compound & space group & theory & remark & result \\
\hline
NaCa$_{2}$CsCl$_{6}$ & R3, rhombohedral & BLYP & doubtful & hole conductivity effective mass (directional harmonic mean) 2.829 m0 \\
In$_{6}$Te$_{3}$SeS$_{2}$ & P1, triclinic & rVV10 & - & hole conductivity effective mass (directional harmonic mean) 0.239 m0; G$_{VRH}$ 13.99 GPa; Hill-averaged Young's modulus 35.47 GPa; maximum zone-centre vibrational frequency of the computational cell 234.1 cm⁻¹; alloy formation enthalpy from the Cm parent compounds In$_{2}$TeSe and In$_{2}$TeS -0.159 meV atom⁻¹; Poisson's ratio (Voigt–Reuss–Hill average) 0.267 \\
Zn$_{2}$GeSiP$_{4}$ & I-4, tetragonal & optB88-vdW & - & hole conductivity effective mass (directional harmonic mean) 0.269 m0 \\
BaAuSeF & P4/nmm, tetragonal & PBEsol+U & - & hole conductivity effective mass (directional harmonic mean) 0.434 m0 \\
CdMgAsO$_{4}$F & C2/c, monoclinic & r2SCAN+D3(BJ)-ATM & doubtful & hole conductivity effective mass (directional harmonic mean) 4.621 m0 \\
Al$_{5}$PAs$_{2}$Sb$_{2}$ & R3m, rhombohedral & rev-vdW-DF2 & - & hole conductivity effective mass (directional harmonic mean) 0.237 m0 \\
AgSbS & Pnma, orthorhombic & r²SCAN & - & hole conductivity effective mass (directional harmonic mean) 0.209 m0 \\
MgPtO$_{3}$ & R3c, rhombohedral & optB86b-vdW & - & hole conductivity effective mass (directional harmonic mean) 1.722 m0 \\
Cs$_{2}$PdH$_{6}$ & Fm-3m, cubic & PBEsol & doubtful & hole conductivity effective mass (directional harmonic mean) 1.756 m0 \\
Li$_{2}$BeSnTe$_{4}$ & I-4, tetragonal & PBEsol+SOC & - & hole conductivity effective mass (directional harmonic mean) 0.309 m0 \\
Ba$_{2}$ZnTe$_{2}$F$_{2}$ & P-4m2, tetragonal & GLLB-SC & - & hole conductivity effective mass (directional harmonic mean) 0.759 m0 \\
ZnGePAs & Cc & GLLB-SC & - & hole conductivity effective mass (directional harmonic mean) 0.165 m0 \\
Cd$_{5}$ZnSe$_{4}$Te$_{2}$ & P3m1, trigonal & r²SCAN & - & hole conductivity effective mass (directional harmonic mean) 0.278 m0 \\
CsSbTe2 & R-3m & r²SCAN & doubtful & hole conductivity effective mass (directional harmonic mean) 0.521 m0 \\
lithium gallium sulfide & P-4m2, tetragonal & rSCAN & doubtful & hole conductivity effective mass (directional harmonic mean) 0.708 m0 \\
Zn$_{2}$Ga$_{3}$AlO$_{8}$ & R-3m, rhombohedral & PBEsol+D3(BJ) & doubtful & hole conductivity effective mass (directional harmonic mean) 1.589 m0 \\
CdHgC$_{4}$N$_{4}$Se$_{2}$S$_{2}$ & C2, monoclinic & AM05 & doubtful & hole conductivity effective mass (directional harmonic mean) 2.484 m0 \\
Al$_{2}$B$_{2}$P$_{3}$Sb & R3m, rhombohedral & r²SCAN & - & hole conductivity effective mass (directional harmonic mean) 0.293 m0 \\
BeMgSnSiP$_{4}$ & I-4, tetragonal & PBEsol+D3(BJ) & - & hole conductivity effective mass (directional harmonic mean) 0.294 m0 \\
MgB$_{2}$SiO$_{6}$ & R-3, rhombohedral & PBEsol & doubtful & hole conductivity effective mass (directional harmonic mean) 1.379 m0 \\
BaScCuSe$_{3}$ & Cmcm, orthorhombic & PBEsol & - & hole conductivity effective mass (directional harmonic mean) 0.379 m0; G$_{VRH}$ 32.55 GPa; Hill-averaged Young's modulus 81.89 GPa; Poisson's ratio (Voigt–Reuss–Hill average) 0.258; longitudinal wave velocity of the polycrystalline aggregate 4.154 km s⁻¹ \\
LaCuO$_{2}$ & P6$_{3}$/mmc, hexagonal & LDA & doubtful & hole conductivity effective mass (directional harmonic mean) 1.983 m0 \\
TiSn$_{3}$S$_{3}$Se$_{5}$ & P3m1, trigonal & r2SCAN+D3(BJ) & - & hole conductivity effective mass (directional harmonic mean) 0.278 m0; G$_{VRH}$ 21.71 GPa; Hill-averaged Young's modulus 53.87 GPa; elastic stiffness coefficient c$_{11}$ 124.0 GPa; elastic stiffness coefficient c$_{12}$ 31.59 GPa \\
K$_{2}$ZnZrS$_{4}$ & P2/m, monoclinic & mBJ & - & hole conductivity effective mass (directional harmonic mean) 0.749 m0 \\